DFT results

compound, symmetry, system, functional, remark, result, experiment
trigonal TiWCN, #143, under 5 GPa pressure, DFT (PBE), -, electronic density of states near the Fermi level (within about 0.4 eV) 0.350 states/eV per atom, -
trigonal NbRe3S4Se4, #156, -, r2SCAN meta-GGA, -, electronic density of states near the Fermi level (within about 0.4 eV) 0.714 states/eV per atom, -
antiperovskite Mn3PdN, -, magnetic moments reversed on every other (111) plane, DFT (PBE), doubtful, electronic density of states near the Fermi level (within about 0.4 eV) 1.224 states/eV per atom; maximum site-projected spin moment 2.613 Bohr magnetons; spin polarization ratio near the Fermi energy 2.14 %, -
ZrNb3O8, C222, on the lattice of ZrTi3O8, DFT (PBEsol), -, electronic density of states near the Fermi level (within about 0.4 eV) 0.586 states/eV per atom, -
monoclinic W2CoNiSi8 (tungsten cobalt nickel silicide), #10, -, DFT (PBEsol), -, electronic density of states near the Fermi level (within about 0.4 eV) 0.283 states/eV per atom, -
GeSi3C3Sn, P3m1, at 1 GPa, GFN1-xTB (tight binding), -, electronic density of states near the Fermi level (within about 0.4 eV) 0.111 states/eV per atom, -
Co2PtNiP2, P-62m, -, DFT-LDA, -, electronic density of states near the Fermi level (within about 0.4 eV) 0.574 states/eV per atom, -
Cu3Au-type ZnPt3, -, constrained to the NiPt3 lattice, DFT (PBEsol), -, electronic density of states near the Fermi level (within about 0.4 eV) 0.762 states/eV per atom, -
orthorhombic Ta2NbN3 (tantalum niobium nitride), #44, +2.4% (001) biaxial strain, r2SCAN meta-GGA, -, electronic density of states near the Fermi level (within about 0.4 eV) 0.121 states/eV per atom; mean in-plane stress σ_∥ (positive = tensile) 13.87 GPa, -
orthorhombic tungsten ditelluride, #31, -, vdW-DF-cx, -, electronic density of states near the Fermi level (within about 0.4 eV) 0.297 states/eV per atom, -
tetragonal Mo9PtTiCu intermetallic, #99, constrained to the Mo9PtNiCu lattice, DFT-LDA, -, electronic density of states near the Fermi level (within about 0.4 eV) 0.873 states/eV per atom, -
orthorhombic MoReSn2S8 (molybdenum rhenium tin sulfide), #25, uniaxial strain ∥ [001]: +0.5%, LAK, -, electronic density of states near the Fermi level (within about 0.4 eV) 0.252 states/eV per atom, -
hexagonal VTaC2 (vanadium tantalum carbide), #174, -, WC, "doubtful: the average over energy may be far from the value at the Fermi level itself, and can even change the other way", electronic density of states near the Fermi level (within about 0.4 eV) 0.485 states/eV per atom, -
rhombohedral Mo6SnS8 (molybdenum tin sulfide), #148, -0.8% (10-10) biaxial strain, DFT (PBE), doubtful, electronic density of states near the Fermi level (within about 0.4 eV) 0.470 states/eV per atom, -
trigonal CdMn3Te4 (cadmium manganese telluride), #164, spin-paired calculation, DFT (PBEsol), -, electronic density of states near the Fermi level (within about 0.4 eV) 1.025 states/eV per atom, -
monoclinic PdRuNi2Ge2Si2, #6, -, DFT (PBE), -, electronic density of states near the Fermi level (within about 0.4 eV) 0.298 states/eV per atom, -
rhombohedral CoNi4Si10 (cobalt nickel silicide), #166, uniaxial strain ∥ [0001]: -1.5%, DFT (PBEsol), -, electronic density of states near the Fermi level (within about 0.4 eV) 0.228 states/eV per atom; energy difference ΔE with respect to the unstrained lattice 2.426 meV per atom; applied uniaxial stress (σ > 0 for tension) -4.069 GPa, -
monoclinic ZrTi2SnTe8 (zirconium titanium tin telluride), #12, uniaxial strain ∥ [010]: -2.25%, PBE+D3(BJ), -, electronic density of states near the Fermi level (within about 0.4 eV) 0.517 states/eV per atom; energy difference ΔE with respect to the unstrained lattice 1.887 meV per atom; applied uniaxial stress (σ > 0 for tension) -0.986 GPa, -
orthorhombic Hf3NbO8 (hafnium niobium oxide), #38, -, r2SCAN meta-GGA, doubtful, electronic density of states near the Fermi level (within about 0.4 eV) 0.300 states/eV per atom, -
Fe2CoNi, Pmm2, +1.2% shear strain between [001] and [010], DFT (PBE), -, electronic density of states near the Fermi level (within about 0.4 eV) 1.007 states/eV per atom; spin polarization ratio near the Fermi energy -38.75 %; maximum site-projected spin moment 2.550 Bohr magnetons, -
trigonal W2MoN3 (tungsten molybdenum nitride), #156, -2% (0001) biaxial strain, DFT (PBE), -, electronic density of states near the Fermi level (within about 0.4 eV) 0.665 states/eV per atom; mean in-plane stress σ_∥ (positive = tensile) -9.038 GPa, -
TaNb5C6, P-6, -, r2SCAN meta-GGA, -, electronic density of states near the Fermi level (within about 0.4 eV) 0.489 states/eV per atom, -
orthorhombic Pd3P (palladium phosphide), #62, "uniaxially strained by +1.6% along [010], zero transverse strain", revTPSS, -, electronic density of states near the Fermi level (within about 0.4 eV) 0.388 states/eV per atom, -
hexagonal NbVN2 (niobium vanadium nitride), #174, -, DFT (PBEsol), -, electronic density of states near the Fermi level (within about 0.4 eV) 0.176 states/eV per atom; Hill shear modulus 235.7 GPa; Young's modulus (Voigt–Reuss–Hill average) 574.4 GPa; elastic modulus C11 608.2 GPa; elastic modulus C12 220.9 GPa; elastic modulus C13 142.2 GPa, -
trigonal Ge2SbAlTe5, #156, "P3m1 configuration, 30% heteroatomic pairs", r2SCAN meta-GGA, -, electronic density of states near the Fermi level (within about 0.4 eV) 0.143 states/eV per atom, -
HfZrTi2Re8, P3m1, -, r²SCAN+rVV10, -, electronic density of states near the Fermi level (within about 0.4 eV) 0.913 states/eV per atom, -
cubic Cu6FeGeS8, #216, under 20 GPa pressure, SCAN, -, electronic density of states near the Fermi level (within about 0.4 eV) 0.375 states/eV per atom; spin polarization ratio near the Fermi energy 15.28 %, -
orthorhombic HfWTi2O8 (hafnium tungsten titanium oxide), #21, -, DFT (PBEsol), -, electronic density of states near the Fermi level (within about 0.4 eV) 0.491 states/eV per atom; spin polarization ratio near the Fermi energy 50.20 %; maximum site-projected spin moment 0.526 Bohr magnetons, -
Ti2IrNiSi2, Pmn21, "+3% biaxial strain in the (100) plane, other dimensions held", DFT (PBEsol), -, electronic density of states near the Fermi level (within about 0.4 eV) 0.682 states/eV per atom; energy difference ΔE with respect to the unstrained lattice 32.41 meV per atom; mean in-plane stress σ_∥ (positive = tensile) 12.11 GPa, -
orthorhombic iron digermanide, #69, -, DFT (PBE), -, electronic density of states near the Fermi level (within about 0.4 eV) 0.450 states/eV per atom; maximum site-projected spin moment 1.354 Bohr magnetons, "FeGe2 (I4/mcm): ordered moment 1 μB (for Fe, 4.2 K, approximate)"
orthorhombic In5GaSbBi5, #25, -, PBE+D3, "doubtful: the average over energy may be far from the value at the Fermi level itself, and can even change the other way", electronic density of states near the Fermi level (within about 0.4 eV) 0.357 states/eV per atom, -
monoclinic W2SeTe3, #6, "uniaxially strained by +3% along [010], zero transverse strain", rev-vdW-DF2, -, electronic density of states near the Fermi level (within about 0.4 eV) 0.275 states/eV per atom; energy difference ΔE with respect to the unstrained lattice 8.547 meV per atom; applied uniaxial stress (σ > 0 for tension) 3.598 GPa, -